DFT results

tripotassium hexafluoronickelate (No. 14)
functional: r2SCAN+U
formation energy per atom: -2.64 eV/atom

Ti7N8 (Fm-3m)
functional: PBE
formation energy per atom: -1.59 eV/atom

PdMg4 (No. 125)
functional: PBE
formation energy per atom: -0.24 eV/atom

Sn2Al2Ca (No. 164)
functional: r2SCAN
formation energy per atom: -0.28 eV/atom

Cr12LaB6 (No. 166)
functional: PBEsol
formation energy per atom: -0.12 eV/atom

Li4Ca3Si2N6 (C2/m)
functional: r2SCAN
formation energy per atom: -1.16 eV/atom

trinickel silicide (No. 221)
functional: PBE
formation energy per atom: -0.46 eV/atom
observed: formation enthalpy = -35.5 kcal/mol (298 K)

AuSrP (No. 194)
functional: r2SCAN+rVV10
formation energy per atom: -1.04 eV/atom

β-platinum diiodide (No. 14)
functional: r2SCAN+D4
formation energy per atom: -0.19 eV/atom
observed: PtI2 (phase not stated): formation enthalpy = -16.7 kJ/mol, or -0.0577 eV/atom (298 K)

Cu3O4 (No. 225)
functional: r2SCAN
formation energy per atom: -0.49 eV/atom

Heusler Fe2TiSn (Fm-3m)
functional: r2SCAN
formation energy per atom: -0.12 eV/atom

Ga3V5 (No. 140)
functional: r2SCAN
formation energy per atom: -0.28 eV/atom

MnV4O5 (C2/m)
functional: r2SCAN
formation energy per atom: -2.16 eV/atom

Lu2BiO4I (P4mm)
functional: optB86b-vdW
formation energy per atom: -2.64 eV/atom

Mn2ZrSi2 (No. 139)
functional: PBE
formation energy per atom: -0.61 eV/atom

lead bismuth oxybromide (No. 63)
functional: r2SCANh
formation energy per atom: -1.32 eV/atom

Cu2Eu4S5 (No. 164)
functional: PBE
formation energy per atom: -1.62 eV/atom

FeBaON (No. 4)
functional: PBE
formation energy per atom: -1.15 eV/atom

Ru4K3P5 (No. 12)
functional: r2SCAN+rVV10
formation energy per atom: -0.65 eV/atom

Sc2GdGe2 (No. 139)
functional: r2SCAN
formation energy per atom: -0.77 eV/atom

Co3Ti3SbTe3 (R3m)
functional: r2SCAN+rVV10
formation energy per atom: -0.63 eV/atom

Zr2MgCaN4 (No. 166)
functional: r2SCAN
formation energy per atom: -1.68 eV/atom

NbMn2SbO8 (No. 44)
functional: PBE
formation energy per atom: -1.84 eV/atom

Ti2MgO4 (No. 115)
functional: PBE
formation energy per atom: -2.83 eV/atom